Simulation summary

Within harmonic transition-state theory on RPBE//rev-vdW-DF2, the elementary step CH3CH2CH2* + * → CH3CH2CH* + H* on tetragonal MoSi2(112) with Si termination (remark: the barrier may be too low, as DFT didn't follow the whole path) is found to have a log10 k_fwd (s⁻¹) at 200 °C of -2.9, a log10 k_fwd (s⁻¹) at 300 °C of -0.2, a log10 k_fwd (s⁻¹) at 400 °C of 1.8 and a log10 of the reverse reaction rate per site in s⁻¹ at unit coverages and 300 °C of 3.6.
the reaction SiH3N(CH3)2* → SiH2N(CH3)2* + H* on Si-terminated C54-TiSi2(111) was studied in harmonic transition-state theory on r2SCAN+rVV10//rev-vdW-DF2 (remark: the same calculation in rev-vdW-DF2 missed its lab check on barriers), where its log10 k_fwd (s⁻¹) at 200 °C equals 13.0, its log10 k_fwd (s⁻¹) at 300 °C equals 13.0, its log10 k_fwd (s⁻¹) at 400 °C equals 13.1, its log10 of the reverse reaction rate per site in s⁻¹ at unit coverages and 300 °C equals 9.2 and its log10 of the probability of reaction per surface impingement from the gas at 300 °C equals 0.0.
the reaction IrO(MeCp)* → IrO* + (MeCp)* on Ir(211) was studied in harmonic transition-state theory on RPBE//rev-vdW-DF2, where its log10 k_fwd (s⁻¹) at 200 °C equals 8.3, its log10 k_fwd (s⁻¹) at 300 °C equals 9.1, its log10 k_fwd (s⁻¹) at 400 °C equals 9.7 and its log10 of the reverse reaction rate per site in s⁻¹ at unit coverages and 300 °C equals -2.0.
AlH3F* → AlH2F* + H* on Ru(0001) was studied in harmonic transition-state theory on optB88-vdW//rev-vdW-DF2 (remark: the same calculation in rev-vdW-DF2 missed its lab check on barriers), where its log10 k_fwd (s⁻¹) at 200 °C equals 12.7, its log10 k_fwd (s⁻¹) at 300 °C equals 12.8, its log10 k_fwd (s⁻¹) at 400 °C equals 13.0 and its log10 of the reverse reaction rate per site in s⁻¹ at unit coverages and 300 °C equals 12.9.